We ran r2SCAN with half a core hole on an O atom (neighbours Ga at 1.86 Å (which has 5 O), Ga at 1.90 Å (5 O), In at 2.09 Å (5 O)) in amorphous In-Ga-O with In:Ga = 1:2 (defect-free, quenched sample 8, 1 eV broadening, energy scale calibrated to ZnO's measured peak) (remark: not checked against measurements; a learned potential made the glass) and found that its X-ray absorption cross-section σ at O K-edge peak 1 of 5 is 0.99 Mb, its oxygen K-edge photoabsorption cross section at peak 2 of 5 is 0.90 Mb, its O K-edge XANES intensity at the top of peak 3 of 5 (as a cross section) is 0.91 Mb, its σ_abs at the 4th of 5 O K-edge maxima is 0.64 Mb and its σ_abs at the 5th of 5 O K-edge maxima is 0.56 Mb.
We ran r2SCAN with a full core hole on an O atom (neighbours Ga at 1.92 Å (which has 4 O), Zn at 1.96 Å (4 O), Zn at 2.03 Å (3 O), Zn at 2.15 Å (5 O); 2.89 Å from the defect) at an O vacancy (charge 0; the missing O was bonded to 1 Ga and 2 Zn; nearest metals Ga at 1.5 Å, Zn at 1.7 Å, Zn at 2.2 Å, Zn at 3.1 Å and Zn at 3.2 Å) in amorphous In-Ga-Zn oxide (In:Ga:Zn = 1:1:4) (1 eV broadening, energy scale calibrated to ZnO's measured peak) (remark: not checked against measurements; a learned potential made the glass) and found that its X-ray absorption cross-section σ at O K-edge peak 1 of 3 is 1.04 Mb, its oxygen K-edge photoabsorption cross section at peak 2 of 3 is 1.03 Mb and its O K-edge XANES intensity at the top of peak 3 of 3 (as a cross section) is 0.53 Mb.
When an O atom (neighbours In at 2.15 Å (which has 5 O), In at 2.23 Å (5 O), In at 2.27 Å (6 O), In at 2.27 Å (6 O)) in amorphous 2:1:1 indium-gallium-zinc oxide (defect-free, quenched sample 7, 1 eV broadening, energy scale calibrated to ZnO's measured peak) is calculated with LAK with a full core hole on r2SCAN geometries (remark: not checked against measurements; a learned potential made the glass), the X-ray absorption cross-section σ at O K-edge peak 1 of 4 is 1.06 Mb, the oxygen K-edge photoabsorption cross section at peak 2 of 4 is 0.75 Mb, the O K-edge XANES intensity at the top of peak 3 of 4 (as a cross section) is 0.66 Mb and the σ_abs at the 4th of 4 O K-edge maxima is 0.40 Mb.
We ran r2SCAN with a full core hole on an O atom (neighbours Ga at 1.88 Å (which has 5 O), In at 2.08 Å (5 O), In at 2.10 Å (6 O)) in amorphous In-Ga-Zn oxide (In:Ga:Zn = 3:2:1) (defect-free, quenched sample 8, 1 eV broadening, energy scale calibrated to ZnO's measured peak) (remark: not checked against measurements; a learned potential made the glass) and found that its X-ray absorption cross-section σ at O K-edge peak 1 of 4 is 0.85 Mb, its oxygen K-edge photoabsorption cross section at peak 2 of 4 is 0.79 Mb, its O K-edge XANES intensity at the top of peak 3 of 4 (as a cross section) is 0.79 Mb and its σ_abs at the 4th of 4 O K-edge maxima is 0.76 Mb.
We ran r2SCAN with a full core hole on an O atom (neighbours Ga at 1.89 Å (which has 4 O), Ga at 1.93 Å (4 O), In at 2.17 Å (5 O), In at 2.56 Å (5 O); 1.69 Å from the defect) at an O vacancy (charge +2; the missing O was bonded to 3 In and 1 Ga; nearest metals In at 2.1 Å, Ga at 2.1 Å, In at 2.4 Å, In at 2.7 Å and Ga at 3.1 Å) in amorphous In-Ga-O with In:Ga = 2:1 (1 eV broadening, energy scale calibrated to ZnO's measured peak) (remark: not checked against measurements; a learned potential made the glass) and found that its X-ray absorption cross-section σ at O K-edge peak 1 of 3 is 1.54 Mb, its oxygen K-edge photoabsorption cross section at peak 2 of 3 is 0.90 Mb and its O K-edge XANES intensity at the top of peak 3 of 3 (as a cross section) is 0.53 Mb.
We ran LAK with a full core hole on r2SCAN geometries on an O atom (neighbours Ga at 1.81 Å (which has 4 O), Ga at 1.94 Å (6 O), Ga at 2.00 Å (6 O)) in amorphous Ga2O3 (defect-free, quenched sample 5, 1 eV broadening, energy scale calibrated to ZnO's measured peak) (remark: not checked against measurements; a learned potential made the glass) and found that its X-ray absorption cross-section σ at O K-edge peak 1 of 3 is 0.87 Mb, its oxygen K-edge photoabsorption cross section at peak 2 of 3 is 1.04 Mb and its O K-edge XANES intensity at the top of peak 3 of 3 (as a cross section) is 0.43 Mb.
We ran r2SCAN with half a core hole on an O atom (neighbours Ga at 1.82 Å (which has 4 O), In at 2.04 Å (5 O), In at 2.26 Å (4 O); 3.21 Å from the defect) at an O vacancy (charge 0; the missing O was bonded to 2 In and 1 Ga; nearest metals In at 1.9 Å, In at 2.0 Å, Ga at 2.9 Å, Zn at 3.9 Å and Zn at 4.0 Å) in amorphous InGaZnO4 of low density (5.53 g/cm³) (1 eV broadening, energy scale calibrated to ZnO's measured peak) (remark: not checked against measurements; a learned potential made the glass) and found that its X-ray absorption cross-section σ at O K-edge peak 1 of 3 is 0.97 Mb, its oxygen K-edge photoabsorption cross section at peak 2 of 3 is 0.95 Mb and its O K-edge XANES intensity at the top of peak 3 of 3 (as a cross section) is 0.46 Mb.
When an O atom (neighbours Ga at 1.93 Å (which has 5 O), Ga at 1.99 Å (5 O), Ga at 2.03 Å (4 O), In at 2.28 Å (5 O); 2.35 Å from the defect) at an O vacancy (charge 0; the missing O was bonded to 1 In and 2 Ga; nearest metals Ga at 1.6 Å, Ga at 1.8 Å, In at 2.5 Å, Ga at 3.0 Å and Zn at 3.2 Å) in amorphous 1:3:2 indium-gallium-zinc oxide (1 eV broadening, energy scale calibrated to ZnO's measured peak) is calculated with r2SCAN with half a core hole (remark: not checked against measurements; a learned potential made the glass), the X-ray absorption cross-section σ at O K-edge peak 1 of 2 is 1.26 Mb and the oxygen K-edge photoabsorption cross section at peak 2 of 2 is 0.82 Mb.
We ran r2SCAN with half a core hole on an O atom (neighbours Ga at 1.79 Å (which has 4 O), Ga at 1.88 Å (4 O), Zn at 1.94 Å (4 O)) in amorphous Ga-Zn-O with Ga:Zn = 2:1 (defect-free, quenched sample 8, 1 eV broadening, energy scale calibrated to ZnO's measured peak) (remark: not checked against measurements; a learned potential made the glass) and found that its X-ray absorption cross-section σ at O K-edge peak 1 of 2 is 1.47 Mb and its oxygen K-edge photoabsorption cross section at peak 2 of 2 is 0.99 Mb.
We ran r2SCAN with a full core hole on the mean spectrum of 8 random O atoms in amorphous 2:3:1 indium-gallium-zinc oxide (defect-free, quenched sample 8, 1 eV broadening, energy scale calibrated to ZnO's measured peak) (remark: not checked against measurements; a learned potential made the glass) and found that its O K-edge XANES peak cross-section (only peak) is 0.99 Mb.
When an O atom (neighbours Ga at 1.83 Å (which has 4 O), Zn at 1.93 Å (4 O), Zn at 1.93 Å (4 O)) in amorphous 1:3:6 indium-gallium-zinc oxide (defect-free, quenched sample 7, 1 eV broadening, energy scale calibrated to ZnO's measured peak) is calculated with r2SCAN with half a core hole (remark: not checked against measurements; a learned potential made the glass), the X-ray absorption cross-section σ at O K-edge peak 1 of 2 is 0.78 Mb and the oxygen K-edge photoabsorption cross section at peak 2 of 2 is 1.36 Mb.
We ran r2SCAN with a full core hole on an O atom (of a hydroxyl; neighbours In at 2.13 Å (which has 6 O), In at 2.29 Å (5 O), In at 2.36 Å (6 O); H at 0.968 Å; 0.97 Å from the defect) at interstitial H (charge +1; as a hydroxyl; nearest metals In at 2.5 Å, In at 2.6 Å, In at 2.7 Å, In at 2.8 Å and In at 3.2 Å) in amorphous In-Zn-O with In:Zn = 5:1 (1 eV broadening, energy scale calibrated to ZnO's measured peak) (remark: not checked against measurements; a learned potential made the glass) and found that its X-ray absorption cross-section σ at O K-edge peak 1 of 2 is 1.27 Mb and its oxygen K-edge photoabsorption cross section at peak 2 of 2 is 1.01 Mb.
We ran r2SCAN with half a core hole on an O atom (neighbours Zn at 1.95 Å (which has 4 O), Zn at 2.03 Å (4 O), In at 2.06 Å (6 O), Zn at 2.26 Å (5 O)) in amorphous In-Zn-O with In:Zn = 1:2 (defect-free, quenched sample 7, 1 eV broadening, energy scale calibrated to ZnO's measured peak) (remark: not checked against measurements; a learned potential made the glass) and found that its X-ray absorption cross-section σ at O K-edge peak 1 of 4 is 1.05 Mb, its oxygen K-edge photoabsorption cross section at peak 2 of 4 is 0.93 Mb, its O K-edge XANES intensity at the top of peak 3 of 4 (as a cross section) is 0.72 Mb and its σ_abs at the 4th of 4 O K-edge maxima is 0.49 Mb.
We ran r2SCAN with half a core hole on the mean spectrum of 48 random O atoms in amorphous 5:1:3 indium-gallium-zinc oxide (defect-free, 1 eV broadening, energy scale calibrated to ZnO's measured peak) (remark: not checked against measurements; a learned potential made the glass) and found that its X-ray absorption cross-section σ at O K-edge peak 1 of 2 is 0.91 Mb and its oxygen K-edge photoabsorption cross section at peak 2 of 2 is 0.90 Mb.
We ran LAK with a full core hole on r2SCAN geometries on an O atom (neighbours Zn at 2.01 Å (which has 5 O), In at 2.15 Å (5 O), In at 2.22 Å (6 O), In at 2.24 Å (5 O)) in amorphous 4:2:3 indium-gallium-zinc oxide (defect-free, quenched sample 5, 1 eV broadening, energy scale calibrated to ZnO's measured peak) (remark: not checked against measurements; a learned potential made the glass) and found that its X-ray absorption cross-section σ at O K-edge peak 1 of 3 is 1.20 Mb, its oxygen K-edge photoabsorption cross section at peak 2 of 3 is 0.56 Mb and its O K-edge XANES intensity at the top of peak 3 of 3 (as a cross section) is 0.55 Mb.
We ran r2SCAN with half a core hole on an O atom (neighbours Ga at 1.84 Å (which has 4 O), Ga at 1.85 Å (4 O), Ga at 2.02 Å (4 O)) in amorphous Ga-Zn-O with Ga:Zn = 5:1 (defect-free, quenched sample 5, 1 eV broadening, energy scale calibrated to ZnO's measured peak) (remark: not checked against measurements; a learned potential made the glass) and found that its X-ray absorption cross-section σ at O K-edge peak 1 of 4 is 1.00 Mb, its oxygen K-edge photoabsorption cross section at peak 2 of 4 is 1.10 Mb, its O K-edge XANES intensity at the top of peak 3 of 4 (as a cross section) is 1.11 Mb and its σ_abs at the 4th of 4 O K-edge maxima is 0.45 Mb.
When an O atom (neighbours In at 2.08 Å (which has 6 O), In at 2.15 Å (6 O), In at 2.17 Å (6 O), In at 2.59 Å (6 O)) in amorphous In-Zn-O with In:Zn = 1:1 (defect-free, quenched sample 5, 1 eV broadening, energy scale calibrated to ZnO's measured peak) is calculated with LAK with a full core hole on r2SCAN geometries (remark: not checked against measurements; a learned potential made the glass), the X-ray absorption cross-section σ at O K-edge peak 1 of 4 is 0.75 Mb, the oxygen K-edge photoabsorption cross section at peak 2 of 4 is 0.87 Mb, the O K-edge XANES intensity at the top of peak 3 of 4 (as a cross section) is 0.31 Mb and the σ_abs at the 4th of 4 O K-edge maxima is 0.34 Mb.
When an O atom (neighbours Ga at 1.81 Å (which has 4 O), Zn at 1.99 Å (4 O), Zn at 2.00 Å (4 O), Zn at 2.20 Å (5 O)) in amorphous Ga-Zn-O with Ga:Zn = 1:5 (defect-free, quenched sample 1, 1 eV broadening, energy scale calibrated to ZnO's measured peak) is calculated with r2SCAN with a full core hole (remark: not checked against measurements; a learned potential made the glass), the X-ray absorption cross-section σ at O K-edge peak 1 of 2 is 1.11 Mb and the oxygen K-edge photoabsorption cross section at peak 2 of 2 is 0.34 Mb.
When an O atom (neighbours Ga at 1.86 Å (which has 4 O), Zn at 1.86 Å (4 O), In at 2.18 Å (6 O)) in amorphous 3:1:2 indium-gallium-zinc oxide (defect-free, quenched sample 6, 1 eV broadening, energy scale calibrated to ZnO's measured peak) is calculated with LAK with a full core hole on r2SCAN geometries (remark: not checked against measurements; a learned potential made the glass), the X-ray absorption cross-section σ at O K-edge peak 1 of 2 is 1.14 Mb and the oxygen K-edge photoabsorption cross section at peak 2 of 2 is 0.75 Mb.
We ran r2SCAN with half a core hole on an O atom (neighbours Zn at 1.94 Å (which has 4 O), Zn at 2.02 Å (4 O), Zn at 2.10 Å (4 O), In at 2.11 Å (5 O)) in amorphous In-Zn-O with In:Zn = 1:5 (defect-free, quenched sample 3, 1 eV broadening, energy scale calibrated to ZnO's measured peak) (remark: not checked against measurements; a learned potential made the glass) and found that its X-ray absorption cross-section σ at O K-edge peak 1 of 3 is 0.70 Mb, its oxygen K-edge photoabsorption cross section at peak 2 of 3 is 0.75 Mb and its O K-edge XANES intensity at the top of peak 3 of 3 (as a cross section) is 1.19 Mb.
We ran r2SCAN with a full core hole on an O atom (neighbours Ga at 1.84 Å (which has 4 O), Ga at 1.88 Å (6 O), Ga at 1.98 Å (6 O)) in amorphous In-Ga oxide (In:Ga = 1:5) (defect-free, quenched sample 3, rearranged to a lower form, 1 eV broadening, energy scale calibrated to ZnO's measured peak) (remark: not checked against measurements; a learned potential made the glass) and found that its X-ray absorption cross-section σ at O K-edge peak 1 of 2 is 0.96 Mb and its oxygen K-edge photoabsorption cross section at peak 2 of 2 is 1.21 Mb.
When an O atom (neighbours Ga at 1.90 Å (which has 4 O), Zn at 1.99 Å (4 O), Zn at 2.15 Å (5 O), Zn at 2.21 Å (4 O); 2.55 Å from the defect) at an O vacancy (charge 0; the missing O was bonded to 2 Ga and 1 Zn; nearest metals Zn at 1.5 Å, Ga at 1.6 Å, Ga at 2.5 Å, Zn at 3.0 Å and Ga at 3.3 Å) in amorphous Ga-Zn-O with Ga:Zn = 1:1 (1 eV broadening, energy scale calibrated to ZnO's measured peak) is calculated with r2SCAN with half a core hole (remark: not checked against measurements; a learned potential made the glass), the X-ray absorption cross-section σ at O K-edge peak 1 of 3 is 1.08 Mb, the oxygen K-edge photoabsorption cross section at peak 2 of 3 is 1.30 Mb and the O K-edge XANES intensity at the top of peak 3 of 3 (as a cross section) is 0.57 Mb.
We ran r2SCAN with a full core hole on an O atom (neighbours Ga at 1.80 Å (which has 4 O), Ga at 2.04 Å (5 O), In at 2.14 Å (6 O)) in amorphous 1:4:1 indium-gallium-zinc oxide (defect-free, quenched sample 1, 1 eV broadening, energy scale calibrated to ZnO's measured peak) (remark: not checked against measurements; a learned potential made the glass) and found that its X-ray absorption cross-section σ at O K-edge peak 1 of 5 is 1.09 Mb, its oxygen K-edge photoabsorption cross section at peak 2 of 5 is 0.74 Mb, its O K-edge XANES intensity at the top of peak 3 of 5 (as a cross section) is 0.64 Mb, its σ_abs at the 4th of 5 O K-edge maxima is 0.50 Mb and its σ_abs at the 5th of 5 O K-edge maxima is 0.41 Mb.
We ran LAK with a full core hole on r2SCAN geometries on an O atom (neighbours Ga at 1.86 Å (which has 4 O), Ga at 1.88 Å (4 O), Zn at 1.90 Å (3 O); 2.85 Å from the defect) at an O vacancy (charge +2; the missing O was bonded to 1 In, 1 Ga and 2 Zn; nearest metals Ga at 2.5 Å, In at 2.6 Å, Zn at 2.6 Å, Zn at 3.4 Å and Ga at 3.5 Å) in amorphous 1:2:1 indium-gallium-zinc oxide (1 eV broadening, energy scale calibrated to ZnO's measured peak) (remark: not checked against measurements; a learned potential made the glass) and found that its X-ray absorption cross-section σ at O K-edge peak 1 of 3 is 1.07 Mb, its oxygen K-edge photoabsorption cross section at peak 2 of 3 is 0.76 Mb and its O K-edge XANES intensity at the top of peak 3 of 3 (as a cross section) is 0.86 Mb.
We ran LAK with a full core hole on r2SCAN geometries on an O atom (neighbours Ga at 1.84 Å (which has 4 O), Ga at 2.08 Å (5 O), Ga at 2.18 Å (5 O), In at 2.23 Å (6 O)) in amorphous In-Ga-O with In:Ga = 1:1 (defect-free, quenched sample 8, 1 eV broadening, energy scale calibrated to ZnO's measured peak) (remark: not checked against measurements; a learned potential made the glass) and found that its X-ray absorption cross-section σ at O K-edge peak 1 of 2 is 1.04 Mb and its oxygen K-edge photoabsorption cross section at peak 2 of 2 is 0.97 Mb.
We ran LAK with a full core hole on r2SCAN geometries on an O atom (neighbours Zn at 2.00 Å (which has 4 O), Zn at 2.02 Å (5 O), In at 2.11 Å (6 O), In at 2.19 Å (6 O)) in amorphous In-Zn oxide (In:Zn = 2:1) (defect-free, quenched sample 1, 1 eV broadening, energy scale calibrated to ZnO's measured peak) (remark: not checked against measurements; a learned potential made the glass) and found that its X-ray absorption cross-section σ at O K-edge peak 1 of 3 is 0.79 Mb, its oxygen K-edge photoabsorption cross section at peak 2 of 3 is 0.77 Mb and its O K-edge XANES intensity at the top of peak 3 of 3 (as a cross section) is 0.78 Mb.
We ran LAK with a full core hole on r2SCAN geometries on an O atom (neighbours In at 2.10 Å (which has 6 O), Zn at 2.11 Å (4 O), In at 2.12 Å (5 O), In at 2.23 Å (6 O)) in amorphous In-Ga-Zn oxide (In:Ga:Zn = 3:1:1) (defect-free, quenched sample 8, 1 eV broadening, energy scale calibrated to ZnO's measured peak) (remark: not checked against measurements; a learned potential made the glass) and found that its X-ray absorption cross-section σ at O K-edge peak 1 of 3 is 1.16 Mb, its oxygen K-edge photoabsorption cross section at peak 2 of 3 is 0.76 Mb and its O K-edge XANES intensity at the top of peak 3 of 3 (as a cross section) is 0.81 Mb.
When an O atom (neighbours In at 2.14 Å (which has 5 O), In at 2.20 Å (6 O), In at 2.26 Å (6 O), In at 2.27 Å (5 O); 3.6 Å from the defect) at an O vacancy (charge +2; the missing O was bonded to 3 In; nearest metals In at 2.3 Å, In at 2.4 Å, In at 2.8 Å, In at 3.6 Å and In at 3.6 Å) in amorphous 4:1:1 indium-gallium-zinc oxide (1 eV broadening, energy scale calibrated to ZnO's measured peak) is calculated with r2SCAN with half a core hole (remark: not checked against measurements; a learned potential made the glass; includes a lasting rearrangement of the glass), the X-ray absorption cross-section σ at O K-edge peak 1 of 2 is 1.00 Mb and the oxygen K-edge photoabsorption cross section at peak 2 of 2 is 1.04 Mb.
When an O atom (neighbours Ga at 1.89 Å (which has 5 O), Zn at 2.02 Å (4 O), Zn at 2.06 Å (4 O), In at 2.20 Å (6 O)) in amorphous 2:1:3 indium-gallium-zinc oxide (defect-free, quenched sample 1, 1 eV broadening, energy scale calibrated to ZnO's measured peak) is calculated with r2SCAN with half a core hole (remark: not checked against measurements; a learned potential made the glass), the X-ray absorption cross-section σ at O K-edge peak 1 of 2 is 1.18 Mb and the oxygen K-edge photoabsorption cross section at peak 2 of 2 is 0.86 Mb.